First-principles data

## tetragonal Ir8Si (space group I4/mmm)
MACE-MPA-0 (machine-learned potential) results
Voigt–Reuss–Hill shear modulus: 133.7 GPa
isotropic Young's modulus in the Voigt–Reuss–Hill (VRH) scheme: 359.4 GPa
C11: 578.2 GPa
C12: 255.2 GPa
C13: 315.8 GPa
C33: 524.7 GPa

## trigonal NiCoAl4 (space group P3m1)
PET-OMat-S (machine-learned potential) results
Voigt–Reuss–Hill shear modulus: 51.89 GPa
isotropic Young's modulus in the Voigt–Reuss–Hill (VRH) scheme: 135.1 GPa
C11: 174.7 GPa
C12: 88.67 GPa
C13: 71.10 GPa
C33: 213.3 GPa

## tetragonal LaCoSiP (space group P4/nmm), at the lattice parameters of LaIrSiP
PET-OMat-S (machine-learned potential) results
Voigt–Reuss–Hill shear modulus: 41.29 GPa
isotropic Young's modulus in the Voigt–Reuss–Hill (VRH) scheme: 103.1 GPa
C11: 128.0 GPa
C12: 43.63 GPa
C13: 44.03 GPa
C33: 99.16 GPa

## tetragonal CrPt2 (space group I4/mmm)
SevenNet-0 (machine-learned potential) results
Voigt–Reuss–Hill shear modulus: 70.27 GPa
isotropic Young's modulus in the Voigt–Reuss–Hill (VRH) scheme: 194.3 GPa
ν_VRH: 0.383
polycrystalline longitudinal elastic wave velocity vl: 4.615 km s⁻¹
polycrystalline transverse sound velocity: 2.013 km s⁻¹
Debye temperature derived from elastic moduli: 280.1 K

## hexagonal Rn (space group P6_3/mmc)
PET-MAD-S 1.6+D3(BJ) (machine-learned potential) results
Voigt–Reuss–Hill shear modulus: 0.95 GPa
isotropic Young's modulus in the Voigt–Reuss–Hill (VRH) scheme: 2.61 GPa
C11: 4.40 GPa
C12: 3.34 GPa
C13: 2.63 GPa
C33: 6.00 GPa

## orthorhombic Nb5Sn (space group Cmmm)
PET-MAD-S 1.6 (machine-learned potential) results
Voigt–Reuss–Hill shear modulus: 39.23 GPa
isotropic Young's modulus in the Voigt–Reuss–Hill (VRH) scheme: 107.9 GPa
ν_VRH: 0.375
polycrystalline longitudinal elastic wave velocity vl: 4.755 km s⁻¹
polycrystalline transverse sound velocity: 2.127 km s⁻¹
Debye temperature derived from elastic moduli: 269.6 K

## orthorhombic SrLi2Cu (space group Cmcm)
DFT-r2SCAN results
Voigt–Reuss–Hill shear modulus: 12.44 GPa
isotropic Young's modulus in the Voigt–Reuss–Hill (VRH) scheme: 31.40 GPa
ν_VRH: 0.262
polycrystalline longitudinal elastic wave velocity vl: 3.705 km s⁻¹
polycrystalline transverse sound velocity: 2.106 km s⁻¹
Debye temperature derived from elastic moduli: 240.2 K

## cubic Nb6WSi (space group Pm-3)
SevenNet-0 (machine-learned potential) results
Voigt–Reuss–Hill shear modulus: 55.65 GPa
isotropic Young's modulus in the Voigt–Reuss–Hill (VRH) scheme: 152.8 GPa
C11: 301.3 GPa
C12: 149.9 GPa
C44: 45.21 GPa
ν_VRH: 0.373

## molysite (ferric chloride)
rVV10 results
remark: not the ground state
Voigt–Reuss–Hill shear modulus: 10.40 GPa
isotropic Young's modulus in the Voigt–Reuss–Hill (VRH) scheme: 26.59 GPa
C11: 48.25 GPa
C12: 18.28 GPa
C13: 6.65 GPa
C33: 29.66 GPa

## trigonal MgHfN2 (space group P3m1)
DFT (LDA) results
Voigt–Reuss–Hill shear modulus: 69.83 GPa
isotropic Young's modulus in the Voigt–Reuss–Hill (VRH) scheme: 186.7 GPa
C11: 368.7 GPa
C12: 129.9 GPa
C13: 84.05 GPa

## cubic Cr2As (space group Fm-3m)
PET-OMat-S (machine-learned potential) results
remark: not the ground state
Voigt–Reuss–Hill shear modulus: 50.08 GPa
isotropic Young's modulus in the Voigt–Reuss–Hill (VRH) scheme: 131.7 GPa
maximum zone-centre phonon frequency ω_max of the modelled cell: 297.9 1/cm
ν_VRH: 0.315
polycrystalline longitudinal elastic wave velocity vl: 5.418 km s⁻¹
polycrystalline transverse sound velocity: 2.818 km s⁻¹

## CoRu2Ni3GeSi5 (space group P4mm)
MACE-MPA-0 (machine-learned potential) results
Voigt–Reuss–Hill shear modulus: 67.83 GPa
isotropic Young's modulus in the Voigt–Reuss–Hill (VRH) scheme: 179.7 GPa
ν_VRH: 0.325

## In6GaAs7 (space group R3), on the lattice of In6GaP7
MACE-MPA-0 (machine-learned potential) results
Voigt–Reuss–Hill shear modulus: 19.97 GPa
isotropic Young's modulus in the Voigt–Reuss–Hill (VRH) scheme: 55.49 GPa
C11: 120.9 GPa
C12: 69.21 GPa
C13: 60.97 GPa
C33: 129.9 GPa

## orthorhombic CoAgCuAl (space group Pmmm)
MACE-MPA-0 (machine-learned potential) results
Voigt–Reuss–Hill shear modulus: 52.65 GPa
isotropic Young's modulus in the Voigt–Reuss–Hill (VRH) scheme: 139.6 GPa
ν_VRH: 0.326
polycrystalline longitudinal elastic wave velocity vl: 5.085 km s⁻¹
polycrystalline transverse sound velocity: 2.583 km s⁻¹
Debye temperature derived from elastic moduli: 361.6 K

## cubic phosphorus (space group Pm-3m)
DFT (LDA) results
remark: doubtful
Voigt–Reuss–Hill shear modulus: 69.90 GPa
isotropic Young's modulus in the Voigt–Reuss–Hill (VRH) scheme: 176.6 GPa
ν_VRH: 0.263
experiment: P (plastic crystal phase): shear modulus 1.8 GPa; P (white, I-43m): Young's modulus 4.61 GPa, Poisson's ratio 0.335

## BaBiPO6 (space group P312)
DFT (LDA) results
Voigt–Reuss–Hill shear modulus: 41.45 GPa
isotropic Young's modulus in the Voigt–Reuss–Hill (VRH) scheme: 110.2 GPa
C11: 211.8 GPa
C12: 118.8 GPa
C13: 61.44 GPa